First-principles data

Crystal & Case & Theory & Remark & Shortest Ag-Ag distance in the cluster [angstrom] & Closest contact with a surface N atom [angstrom] & Bader net charge on the supported cluster (positive = electron-deficient) [e] & net Hirshfeld spin moment of the cluster [μ_B] & Adhesion energy from a single-point free-cluster reference at the supported geometry (positive if bound) [eV] \\
\hline
a 2-atom Ag cluster on β-Si3N4(10-10) with 4.5 NH2 and 4.5 NH per nm² & lowest flat-lying form & r²SCAN+rVV10 & may include a change of the surface itself & 2.59 & 2.33 & -0.10 & 0.0 & 1.84 \\